Computed values

* monoclinic CaSb4O9 [P2/c, monoclinic]: Boltzmann equation in the hybrid HSE06 ratio of coherences' conductivity κ_C to total lattice thermal conductivity at 300 K (Boltzmann equation, HSE06) 23.00 %, maximum-to-minimum directional phonon thermal conductivity ratio at 300 K from HSE06 1.93, HSE06 lattice thermal conductivity along the least conductive direction at 300 K 1.58 W/m-K, mean relative phonon linewidth at 300 K (HSE06) 3.2 %, average lattice thermal conductivity at 300 K from the Boltzmann transport equation (HSE06) 2.14 W/m-K
* tetragonal BeZnTe2 [P-4m2, tetragonal]: Boltzmann equation in the hybrid HSE06 ratio of coherences' conductivity κ_C to total lattice thermal conductivity at 300 K (Boltzmann equation, HSE06) 0.00 %, max-to-min anisotropy ratio of the phonon thermal conductivity at 300 K from HSE06 BTE calculations 1.20, lattice thermal conductivity along the least conductive direction at 300 K (BTE, HSE06) 18.03 W/m-K, average phonon broadening relative to mode frequency at 300 K from the BTE with the HSE06 hybrid functional 0.50 %, HSE06 lattice thermal conductivity κ_lat at 300 K, averaged over x, y and z 20.4 W/m-K
* CuZn2GaTe4 [I-42m]: Boltzmann equation in the hybrid HSE06 ratio of coherences' conductivity κ_C to total lattice thermal conductivity at 300 K (Boltzmann equation, HSE06) 1.00 %, max-to-min anisotropy ratio of the phonon thermal conductivity at 300 K from HSE06 BTE calculations 1.05, lattice thermal conductivity along the least conductive direction at 300 K (BTE, HSE06) 10.40 W/m-K, average phonon broadening relative to mode frequency at 300 K from the BTE with the HSE06 hybrid functional 1.10 %, average lattice thermal conductivity at 300 K from the Boltzmann transport equation (HSE06) 10.57 W/m-K, orientation-averaged phonon thermal conductivity at 300 K for a crystallite size of 20 nm, calculated with the HSE06 hybrid functional 2.19 W/m-K
* CdGaSbTe [R3m]: Boltzmann equation in the hybrid HSE06 ratio of coherences' conductivity κ_C to total lattice thermal conductivity at 300 K (Boltzmann equation, HSE06) 0.42 %, max-to-min anisotropy ratio of the phonon thermal conductivity at 300 K from HSE06 BTE calculations 1.30, lattice thermal conductivity along the least conductive direction at 300 K (BTE, HSE06) 6.79 W/m-K, average phonon broadening relative to mode frequency at 300 K from the BTE with the HSE06 hybrid functional 0.97 %, HSE06 lattice thermal conductivity κ_lat at 300 K, averaged over x, y and z 8.16 W/m-K
* wurtzite GaP [P63mc]: Boltzmann equation in the hybrid HSE06 ratio of coherences' conductivity κ_C to total lattice thermal conductivity at 300 K (Boltzmann equation, HSE06) 0.04 %, max-to-min anisotropy ratio of the phonon thermal conductivity at 300 K from HSE06 BTE calculations 1.06, lattice thermal conductivity along the least conductive direction at 300 K (BTE, HSE06) 109.28 W/m-K, average phonon broadening relative to mode frequency at 300 K from the BTE with the HSE06 hybrid functional 0.54 %, HSE06 lattice thermal conductivity κ_lat at 300 K, averaged over x, y and z 113.9 W/m-K [experiment: GaP (F-43m): thermal conductivity = 0.8 W/(cm K)]
* trigonal Ca2SF2 [P-3m1, trigonal]: Boltzmann equation in the hybrid HSE06 ratio of coherences' conductivity κ_C to total lattice thermal conductivity at 300 K (Boltzmann equation, HSE06) 6.19 %, maximum-to-minimum directional phonon thermal conductivity ratio at 300 K from HSE06 1.29, HSE06 lattice thermal conductivity along the least conductive direction at 300 K 4.71 W/m-K, mean relative phonon linewidth at 300 K (HSE06) 3.0 %, average lattice thermal conductivity at 300 K from the Boltzmann transport equation (HSE06) 5.16 W/m-K
* orthorhombic PdK2Te2 [Immm, orthorhombic]: Boltzmann equation in the hybrid HSE06 ratio of coherences' conductivity κ_C to total lattice thermal conductivity at 300 K (Boltzmann equation, HSE06) 4.62 %, max-to-min anisotropy ratio of the phonon thermal conductivity at 300 K from HSE06 BTE calculations 3.70, HSE06 lattice thermal conductivity along the least conductive direction at 300 K 0.76 W/m-K, average phonon broadening relative to mode frequency at 300 K from the BTE with the HSE06 hybrid functional 3.95 %, average lattice thermal conductivity at 300 K from the Boltzmann transport equation (HSE06) 1.45 W/m-K
* orthorhombic FeB2 [Pnma, orthorhombic]: Boltzmann equation in the hybrid HSE06 ratio of coherences' conductivity κ_C to total lattice thermal conductivity at 300 K (Boltzmann equation, HSE06) 0.42 %, max-to-min anisotropy ratio of the phonon thermal conductivity at 300 K from HSE06 BTE calculations 1.09, lattice thermal conductivity along the least conductive direction at 300 K (BTE, HSE06) 52.63 W/m-K, average phonon broadening relative to mode frequency at 300 K from the BTE with the HSE06 hybrid functional 0.41 %, HSE06 lattice thermal conductivity κ_lat at 300 K, averaged over x, y and z 54.99 W/m-K
* monoclinic RuLaCa2O6 [Pc, monoclinic]: Boltzmann equation in the hybrid HSE06 ratio of coherences' conductivity κ_C to total lattice thermal conductivity at 300 K (Boltzmann equation, HSE06) 21.65 %, average phonon broadening relative to mode frequency at 300 K from the BTE with the HSE06 hybrid functional 3.26 %
* rhombohedral TiZnF6 [R-3, rhombohedral]: Boltzmann equation in the hybrid HSE06 (remark: relaxed again to a volume 11% larger than its try's) ratio of coherences' conductivity κ_C to total lattice thermal conductivity at 300 K (Boltzmann equation, HSE06) 24.14 %, maximum-to-minimum directional phonon thermal conductivity ratio at 300 K from HSE06 1.13, HSE06 lattice thermal conductivity along the least conductive direction at 300 K 1.95 W/m-K, mean relative phonon linewidth at 300 K (HSE06) 6.3 %, average lattice thermal conductivity at 300 K from the Boltzmann transport equation (HSE06) 2.04 W/m-K
* Cd2Ge2AsP3 [C2]: Boltzmann equation in the hybrid HSE06 ratio of coherences' conductivity κ_C to total lattice thermal conductivity at 300 K (Boltzmann equation, HSE06) 0.44 %, max-to-min anisotropy ratio of the phonon thermal conductivity at 300 K from HSE06 BTE calculations 1.11, lattice thermal conductivity along the least conductive direction at 300 K (BTE, HSE06) 11.03 W/m-K, average phonon broadening relative to mode frequency at 300 K from the BTE with the HSE06 hybrid functional 0.78 %, HSE06 lattice thermal conductivity κ_lat at 300 K, averaged over x, y and z 11.52 W/m-K
* cubic ZnMg3O4 [Pm-3m, cubic]: Boltzmann equation in the hybrid HSE06 ratio of coherences' conductivity κ_C to total lattice thermal conductivity at 300 K (Boltzmann equation, HSE06) 2.93 %, max-to-min anisotropy ratio of the phonon thermal conductivity at 300 K from HSE06 BTE calculations 1.00, lattice thermal conductivity along the least conductive direction at 300 K (BTE, HSE06) 22.13 W/m-K, average phonon broadening relative to mode frequency at 300 K from the BTE with the HSE06 hybrid functional 1.60 %, average lattice thermal conductivity at 300 K from the Boltzmann transport equation (HSE06) 22.13 W/m-K, orientation-averaged phonon thermal conductivity at 300 K for a crystallite size of 20 nm, calculated with the HSE06 hybrid functional 6.96 W/m-K